Simulation summary

formula	symmetry	system	theory	γ_surf [J/m²]
Ba3P4O13	P-1	(10-1) surface, ending in Ba over Ba and O	r2SCAN meta-GGA	0.62
(100) GaHfCo2 surface	Fm-3m, No. 225	top layer a half-occupied layer of Co, then HfGa	r2SCAN meta-GGA	2.61
(10-1) HoNa3Cl6 surface	P2_1/c, No. 14	top layer Cl, then Cl and Cl	r²SCAN+rVV10	0.46
(001) Ni2MgO4 surface	I4_1/amd, No. 141	top layer a half-occupied layer of Mg, then 2 O	r2SCAN meta-GGA	0.85